DFT results

crystal	symmetry	case	method	remark	result
VN	P6̄m2, hexagonal	Zr diffusion by exchange with a vacancy, on the V sublattice, in a pair with one V vacancy	r²SCAN	not checked against measurements; a structure wasn't relaxed in its final electronic state; activation energies built on it missed their lab check	Em in the (001) plane 2.74 eV; upper bound on the migration barrier for three-dimensional diffusion 3.17 eV; maximum saddle-point energy of the dopant-moving jumps, with the lowest dopant–vacancy pair as zero 1.88 eV
TaN	P6̄2m, hexagonal	Ir diffusion by exchange with a vacancy, substitutional on the Ta site, paired with V_Ta	PBEsol on r2SCAN geometries	not checked against measurements; activation energies built on it missed their lab check	activation energy for migration in the [001] direction 3.63 eV; upper bound on the migration barrier for three-dimensional diffusion 4.89 eV; maximum saddle-point energy of the dopant-moving jumps, with the lowest dopant–vacancy pair as zero 1.16 eV
MoSi₂	I4/mmm, tetragonal	migration of the Mg interstitial	RPBE on r2SCAN geometries	not checked against measurements	Em in the (001) plane 1.85 eV; upper bound on the migration barrier for three-dimensional diffusion 3.51 eV